Computed values

Al3Nb (I4/mmm, #139), V_Al defect, site of multiplicity 2 and symmetry 4/mmm, D022 structure; PBEsol + dilute-defect thermodynamics with r2SCAN vibrations (remark: the same calculation in r2SCAN missed its lab check on diffusion in compounds); log10 of the equilibrium defect concentration per lattice site at 400 °C in the stoichiometric crystal -14.6; log10 of the equilibrium defect concentration per lattice site at 400 °C with 0.2 at.% excess Al -17.9; log10 of the equilibrium defect concentration per lattice site at 400 °C with 0.2 at.% excess Nb -12.1
Al8Mo3 (C2/m, #12), V_Mo defect, site of multiplicity 4 and symmetry m, cell with β = 101°; r2SCAN + dilute-defect thermodynamics with r2SCAN vibrations (remark: this method missed its lab check on diffusion in compounds; uses lower magnetic states in which it wasn't relaxed); log10 of the equilibrium defect concentration per lattice site at 400 °C in the stoichiometric crystal -15.9; log10 of the equilibrium defect concentration per lattice site at 400 °C with 0.2 at.% excess Al -7.3; log10 of the equilibrium defect concentration per lattice site at 400 °C with 0.2 at.% excess Mo -23.8
TaSi2 (P6222, #180), V_Si defect; r2SCAN + dilute-defect thermodynamics with r2SCAN vibrations (remark: this method missed its lab check on diffusion in compounds); log10 of the equilibrium defect concentration per lattice site at 400 °C in the stoichiometric crystal -14.5; log10 of the equilibrium defect concentration per lattice site at 400 °C with 0.2 at.% excess Si -20.7; log10 of the equilibrium defect concentration per lattice site at 400 °C with 0.2 at.% excess Ta -7.5
Ta2Si (I4/mcm, #140), V_Ta defect; RPBE + dilute-defect thermodynamics with r2SCAN vibrations (remark: the same calculation in r2SCAN missed its lab check on diffusion in compounds); log10 of the equilibrium defect concentration per lattice site at 400 °C in the stoichiometric crystal -18.1; log10 of the equilibrium defect concentration per lattice site at 400 °C with 0.2 at.% excess Si -13.4; log10 of the equilibrium defect concentration per lattice site at 400 °C with 0.2 at.% excess Ta -24.7
PtAl2 (Fm-3m, #225), Pt_Al defect; RPBE + dilute-defect thermodynamics with r2SCAN vibrations (remark: not checked against measurements); log10 of the equilibrium defect concentration per lattice site at 400 °C in the stoichiometric crystal -17.8; log10 of the equilibrium defect concentration per lattice site at 400 °C with 0.2 at.% excess Al -24.5; log10 of the equilibrium defect concentration per lattice site at 400 °C with 0.2 at.% excess Pt -13.8
HfAl (Cmcm, #63), V_Hf defect; PBEsol + dilute-defect thermodynamics with r2SCAN vibrations (remark: the same calculation in r2SCAN missed its lab check on diffusion in compounds); log10 of the equilibrium defect concentration per lattice site at 400 °C in the stoichiometric crystal -20.9; log10 of the equilibrium defect concentration per lattice site at 400 °C with 0.2 at.% excess Al -18.1; log10 of the equilibrium defect concentration per lattice site at 400 °C with 0.2 at.% excess Hf -23.7
Ti5Si3 (P63/mcm, #193), V_Ti defect, site of multiplicity 6 and symmetry m2m; r2SCAN + dilute-defect thermodynamics with r2SCAN vibrations (remark: this method missed its lab check on diffusion in compounds; uses lower magnetic states in which it wasn't relaxed); log10 of the equilibrium defect concentration per lattice site at 400 °C in the stoichiometric crystal -24.9; log10 of the equilibrium defect concentration per lattice site at 400 °C with 0.2 at.% excess Si -19.4; log10 of the equilibrium defect concentration per lattice site at 400 °C with 0.2 at.% excess Ti -28.3
Al3Ni (Pnma, #62), Ni_Al defect, site of multiplicity 8 and symmetry 1; r2SCAN + dilute-defect thermodynamics with r2SCAN vibrations (remark: not checked against measurements); log10 of the equilibrium defect concentration per lattice site at 400 °C in the stoichiometric crystal -7.9; log10 of the equilibrium defect concentration per lattice site at 400 °C with 0.2 at.% excess Al -14.7; log10 of the equilibrium defect concentration per lattice site at 400 °C with 0.2 at.% excess Ni -2.7
PdAl (P213), Al on Pd's site paired with interstitial Pd, lowest such form found; PBEsol + dilute-defect thermodynamics with r2SCAN vibrations (remark: not checked against measurements); log10 of the equilibrium defect concentration per lattice site at 400 °C in the stoichiometric crystal -25.2; log10 of the equilibrium defect concentration per lattice site at 400 °C with 0.2 at.% excess Al -21.0; log10 of the equilibrium defect concentration per lattice site at 400 °C with 0.2 at.% excess Pd -29.3
Al3Li (Pm-3m, #221), V_Al defect; r2SCAN + dilute-defect thermodynamics with r2SCAN vibrations (remark: this method missed its lab check on diffusion in compounds); log10 of the equilibrium defect concentration per lattice site at 400 °C in the stoichiometric crystal -7.0; log10 of the equilibrium defect concentration per lattice site at 400 °C with 0.2 at.% excess Al -7.0; log10 of the equilibrium defect concentration per lattice site at 400 °C with 0.2 at.% excess Li -7.0
CoSi (P213, #198), Si_Co defect; RPBE + dilute-defect thermodynamics with r2SCAN vibrations (remark: not checked against measurements; the vibrations' electronic state is unsure); log10 of the equilibrium defect concentration per lattice site at 400 °C in the stoichiometric crystal -24.4; log10 of the equilibrium defect concentration per lattice site at 400 °C with 0.2 at.% excess Co -30.0; log10 of the equilibrium defect concentration per lattice site at 400 °C with 0.2 at.% excess Si -13.3
Cu2Al3 (P-3m1, #164), Al_i defect, in an open site, not as a dumbbell, lowest such form found; RPBE + dilute-defect thermodynamics with r2SCAN vibrations (remark: not checked against measurements); log10 of the equilibrium defect concentration per lattice site at 400 °C in the stoichiometric crystal -6.7; log10 of the equilibrium defect concentration per lattice site at 400 °C with 0.2 at.% excess Al -6.7; log10 of the equilibrium defect concentration per lattice site at 400 °C with 0.2 at.% excess Cu -6.7
Al3V (I4/mmm, #139), vanadium on the aluminum site, site of multiplicity 2 and symmetry 4/mmm, D022 structure; r2SCAN + dilute-defect thermodynamics with r2SCAN vibrations (remark: not checked against measurements; uses lower magnetic states in which it wasn't relaxed); log10 of the equilibrium defect concentration per lattice site at 400 °C in the stoichiometric crystal -9.8; log10 of the equilibrium defect concentration per lattice site at 400 °C with 0.2 at.% excess Al -19.3; log10 of the equilibrium defect concentration per lattice site at 400 °C with 0.2 at.% excess V -2.7
RuAl (Pm-3m, #221), V_Ru defect; r2SCAN + dilute-defect thermodynamics with r2SCAN vibrations (remark: this method missed its lab check on diffusion in compounds; uses lower magnetic states in which it wasn't relaxed); log10 of the equilibrium defect concentration per lattice site at 400 °C in the stoichiometric crystal -10.9; log10 of the equilibrium defect concentration per lattice site at 400 °C with 0.2 at.% excess Al -8.9; log10 of the equilibrium defect concentration per lattice site at 400 °C with 0.2 at.% excess Ru -12.8
Al5Mo (R-3c, #167), Mo_Al–Al_i complex, lowest such form found; PBEsol + dilute-defect thermodynamics with r2SCAN vibrations (remark: not checked against measurements); log10 of the equilibrium defect concentration per lattice site at 400 °C in the stoichiometric crystal -41.3; log10 of the equilibrium defect concentration per lattice site at 400 °C with 0.2 at.% excess Al -45.0; log10 of the equilibrium defect concentration per lattice site at 400 °C with 0.2 at.% excess Mo -31.4
RhAl (Pm-3m, #221), V_Rh defect; r2SCAN + dilute-defect thermodynamics with r2SCAN vibrations (remark: this method missed its lab check on diffusion in compounds); log10 of the equilibrium defect concentration per lattice site at 400 °C in the stoichiometric crystal -7.7; log10 of the equilibrium defect concentration per lattice site at 400 °C with 0.2 at.% excess Al -2.4; log10 of the equilibrium defect concentration per lattice site at 400 °C with 0.2 at.% excess Rh -13.1
Mo5Si3 (I4/mcm, #140), Si_i defect, Si-Si dumbbell on Si's site, oriented about ⟨001⟩; RPBE + dilute-defect thermodynamics with r2SCAN vibrations (remark: not checked against measurements); log10 of the equilibrium defect concentration per lattice site at 400 °C in the stoichiometric crystal -31.1; log10 of the equilibrium defect concentration per lattice site at 400 °C with 0.2 at.% excess Mo -34.4; log10 of the equilibrium defect concentration per lattice site at 400 °C with 0.2 at.% excess Si -27.1
Pt2Si (I4/mmm, #139), Si_i defect, in an open site, not as a dumbbell, lowest such form found; PBEsol + dilute-defect thermodynamics with r2SCAN vibrations (remark: not checked against measurements); log10 of the equilibrium defect concentration per lattice site at 400 °C in the stoichiometric crystal -18.4; log10 of the equilibrium defect concentration per lattice site at 400 °C with 0.2 at.% excess Pt -26.2; log10 of the equilibrium defect concentration per lattice site at 400 °C with 0.2 at.% excess Si -7.0
ZrSi2 (Cmcm), Si on Zr's site; RPBE + dilute-defect thermodynamics with r2SCAN vibrations (remark: not checked against measurements); log10 of the equilibrium defect concentration per lattice site at 400 °C in the stoichiometric crystal -11.1; log10 of the equilibrium defect concentration per lattice site at 400 °C with 0.2 at.% excess Si -3.5; log10 of the equilibrium defect concentration per lattice site at 400 °C with 0.2 at.% excess Zr -26.5
Al6Re (Cmcm, #63), Re_i defect, Re-Al dumbbell on Al's site, lowest such form found; PBEsol + dilute-defect thermodynamics with r2SCAN vibrations (remark: not checked against measurements); log10 of the equilibrium defect concentration per lattice site at 400 °C in the stoichiometric crystal -17.6; log10 of the equilibrium defect concentration per lattice site at 400 °C with 0.2 at.% excess Al -24.5; log10 of the equilibrium defect concentration per lattice site at 400 °C with 0.2 at.% excess Re -9.9
HfSi2 (Cmcm, #63), Si_Hf defect; r2SCAN + dilute-defect thermodynamics with r2SCAN vibrations (remark: not checked against measurements); log10 of the equilibrium defect concentration per lattice site at 400 °C in the stoichiometric crystal -12.0; log10 of the equilibrium defect concentration per lattice site at 400 °C with 0.2 at.% excess Hf -20.9; log10 of the equilibrium defect concentration per lattice site at 400 °C with 0.2 at.% excess Si -7.5
Zr4Al3 (P6/mmm, #191), Zr_Al defect; PBEsol + dilute-defect thermodynamics with r2SCAN vibrations (remark: not checked against measurements); log10 of the equilibrium defect concentration per lattice site at 400 °C in the stoichiometric crystal -9.6; log10 of the equilibrium defect concentration per lattice site at 400 °C with 0.2 at.% excess Al -16.5; log10 of the equilibrium defect concentration per lattice site at 400 °C with 0.2 at.% excess Zr -2.7
Ni2Al3 (P-3m1, #164), Ni_Al defect, site of multiplicity 2 and symmetry 3m.; PBEsol + dilute-defect thermodynamics with r2SCAN vibrations (remark: not checked against measurements); log10 of the equilibrium defect concentration per lattice site at 400 °C in the stoichiometric crystal -17.5; log10 of the equilibrium defect concentration per lattice site at 400 °C with 0.2 at.% excess Al -19.1; log10 of the equilibrium defect concentration per lattice site at 400 °C with 0.2 at.% excess Ni -15.1
Al2Lu (Fd-3m, #227), Al_Lu defect; RPBE + dilute-defect thermodynamics with r2SCAN vibrations (remark: not checked against measurements); log10 of the equilibrium defect concentration per lattice site at 400 °C in the stoichiometric crystal -9.8; log10 of the equilibrium defect concentration per lattice site at 400 °C with 0.2 at.% excess Al -2.7; log10 of the equilibrium defect concentration per lattice site at 400 °C with 0.2 at.% excess Lu -16.9